First-principles data

Q: What does DFT-HSE06 give for an O vacancy–Y complex (2 Y in place of 2 neighbouring Hf) near the interface between monoclinic HfO2(001) and amorphous SiO2 (0.2 Å from interface 1 in m-HfO2) (remark: one site in one model; the defect moves or rebonds away from this site)?
A: The net spin magnetic moment in charge state +2 is 0.00 Bohr magnetons.

Q: What does DFT-HSE06 give for O_i close to the Si(111)–SiO2 boundary (0.5 Å into the Si from interface 2, bonded to 2 Si at charge 0, bonded to 2 Si at charge -2) (remark: one site in one model)?
A: The net spin magnetic moment in charge state 0 is 0.00 Bohr magnetons, the nearest-neighbor distance of the O atom, to Si, charge state 0 is 1.608 Å and the atomic charge of O in the intrinsic atomic orbital basis, charge state 0 is -0.90 e.

Q: What does DFT-HSE06 give for substitutional zinc (Zn_Si) near the interface in an amorphous SiO2-on-InGaZnO4 stack, both layers amorphous (within a-SiO2, 1.0 Å beyond interface 1, first shell of 4 O) (remark: one site in one model)?
A: The net spin magnetic moment in charge state +2 is 2 Bohr magnetons, the nearest-neighbor distance of the Zn atom, to O, charge state +2 is 1.779 Å, the atomic charge of Zn in the intrinsic atomic orbital basis, charge state +2 is 1.50 e and the largest local magnetic moment by Hirshfeld analysis, on O, charge state +2 is 0.98 Bohr magnetons.

Task: estimate the DFT-HSE06 result for interstitial O near the interface of amorphous ZrO2 on amorphous Al2O3 (2.7 Å into the amorphous ZrO2 from interface 1, bonded to 1 Al + 1 O at charge +2, bonded to 3 Al at charge -2) (remark: one site in one model; its depth differs with its charge).
Answer: net spin magnetic moment in charge state -1 1 Bohr magnetons, nearest-neighbor distance of the O atom, to Al, charge state -1 1.816 Å, atomic charge of O in the intrinsic atomic orbital basis, charge state -1 -0.65 e and largest local magnetic moment by Hirshfeld analysis, on O, charge state -1 0.55 Bohr magnetons